Computed values

| compound | space group | theory | result |
|---|---|---|---|
| Cu2ZnSiSe2S2 | Fmm2, No. 42 | r2SCAN | Zn quadrupolar coupling constant CQ (absolute value) 8.64 MHz; highest ν_NQR(Zn) 2.59 MHz; main component Vzz of the EFG tensor at Si -0.20 ×10²¹ V/m²; silicon electric field gradient (EFG) asymmetry parameter 0.38; main component Vzz of the EFG tensor at Se 24.0 ×10²¹ V/m²; selenium electric field gradient (EFG) asymmetry parameter 0.69 |
| Ca2ScInO5 | Cmc2_1, No. 36 | r2SCAN | In quadrupolar coupling constant CQ (absolute value) 145 MHz; highest ν_NQR(In) 23.5 MHz |
| Ba2B2O5 | Immm, No. 71 | r2SCAN | B quadrupolar coupling constant CQ (absolute value) 2.47 MHz; highest ν_NQR(B) 1.28 MHz |
| MnNi4Al | C2/m | r2SCAN | Al quadrupolar coupling constant CQ (absolute value) 1.15 MHz; highest ν_NQR(Al) 0.345 MHz |
| Sc2CrAl3 | P63/mmc | r2SCAN | Cr quadrupolar coupling constant CQ (absolute value) 3.07 MHz; highest ν_NQR(Cr) 1.54 MHz; main component Vzz of the EFG tensor at Al -1.63 ×10²¹ V/m²; aluminum electric field gradient (EFG) asymmetry parameter 0.27; Al quadrupolar coupling constant CQ (absolute value) 5.78 MHz; highest ν_NQR(Al) 1.71 MHz |
| Ag6Zn2Ga | C2/c, No. 15 | r2SCAN | Ga quadrupolar coupling constant CQ (absolute value) 5.75 MHz; highest ν_NQR(Ga) 3.00 MHz |
| EuNiIO6 | P312 | r2SCAN | I quadrupolar coupling constant CQ (absolute value) 26.2 MHz; highest ν_NQR(I) 7.42 MHz; main component Vzz of the EFG tensor at O 13.3 ×10²¹ V/m²; oxygen electric field gradient (EFG) asymmetry parameter 0.42; O quadrupolar coupling constant CQ (absolute value) 8.25 MHz; highest ν_NQR(O) 2.40 MHz |
| CsRbCoI4 | P21/m | r2SCAN+U+rVV10 | Rb quadrupolar coupling constant CQ (absolute value) 6.52 MHz; highest ν_NQR(Rb) 3.74 MHz; main component Vzz of the EFG tensor at Co -0.61 ×10²¹ V/m²; cobalt electric field gradient (EFG) asymmetry parameter 0.26; Co quadrupolar coupling constant CQ (absolute value) 6.22 MHz; highest ν_NQR(Co) 1.32 MHz |
| MgSc8S4 | I4/m, No. 87 | r2SCAN | S quadrupolar coupling constant CQ (absolute value) 1.65 MHz; highest ν_NQR(S) 0.840 MHz |
| MnCrF4 | P2_1/c, No. 14 | r2SCAN+U | Cr quadrupolar coupling constant CQ (absolute value) 17.2 MHz; highest ν_NQR(Cr) 8.58 MHz |
| Rb2Ni3InF12 | R-3m, No. 166 | r2SCAN+U | Ni quadrupolar coupling constant CQ (absolute value) 7.95 MHz; highest ν_NQR(Ni) 4.00 MHz; main component Vzz of the EFG tensor at In 4.90 ×10²¹ V/m²; indium electric field gradient (EFG) asymmetry parameter 0.00; In quadrupolar coupling constant CQ (absolute value) 91.5 MHz; highest ν_NQR(In) 15.2 MHz |
| TaNb3Ga2 | Cmmm, No. 65 | r2SCAN | Ga quadrupolar coupling constant CQ (absolute value) 7.53 MHz; highest ν_NQR(Ga) 3.77 MHz |